{"formula": "Nb2S8SnTi", "sg": "P-1", "xc": "LDA (VWN)", "D(E) averaged from about 0.4 eV below to about 0.4 eV above EF [states/eV per atom]": 0.427}
{"formula": "Pb3S4Zn", "sg": "P4/mmm", "xc": "PET-OMat-S (machine-learned potential)", "elastic stiffness constant C44 [GPa]": 11.72, "Hill-averaged Poisson ratio": 0.289, "isotropic aggregate VP [km s⁻¹]": 3.313, "vt (polycrystal) [km s⁻¹]": 1.805, "elastic Debye temperature θD [K]": 204.5}
{"formula": "Ga3In3SSe5", "sg": "Cm", "case": "(001) in-plane biaxial strain of +0.5%", "xc": "r²SCAN+D3(BJ)", "volume [Å^3/atom]": 26.9}
{"formula": "CuTi2W", "sg": "Fm-3m", "xc": "r²SCAN+rVV10", "calculated band gap Eg [eV]": 0.00}
{"formula": "MgHgO2", "sg": "R-3m", "xc": "HSEsol", "volume [Å^3/atom]": 13.1}
{"formula": "Al2As5Ga4Sb", "sg": "P3m1", "xc": "GFN1-xTB (tight binding)", "volume [Å^3/atom]": 23.9}
{"formula": "CdCu2S2Se2Ti", "sg": "Fmm2", "xc": "r2SCAN", "volume [Å^3/atom]": 21.6}
{"formula": "La6MnN2Zn", "sg": "I4/mmm", "xc": "PBEsol", "formation enthalpy [eV/atom]": -0.54}